Crystal	Symmetry	Case	Functional	Result
AsBrCaTi	Pmm2, #25	-	DFT (PBEsol)	near-Fermi-level density of states (DOS, window half-width ≈ 0.2 eV) 0.893 states/eV per atom; ⟨v_F⟩ 2.644 10⁵ m/s; spin polarisation of the electronic states near the Fermi level 71.18 %; largest on-site spin moment 1.336 μ_B
AlGa2N3	Cmc2_1, #36	under uniaxial strain of +1.2% in the [010] direction	DFT (PBEsol)	energy difference ΔE with respect to the unstrained lattice 1.452 meV atom⁻¹; uniaxial stress (tension positive) 3.549 GPa
F6InMnNa	P321, #150	-	PBE+U	atomic volume 14 Å³/atom
Si2CGe	I-42d	-	DFT (PBEsol)	cell length a 4.981 Å; unit-cell parameter c 9.619 Å; mass density 3.919 g/cm^3; ⟨d_NN⟩ 2.047 Å; shortest Ge–neighbor distance in the first coordination shell 2.365 Å; longest Ge–X distance (X = first-shell neighbor) 2.365 Å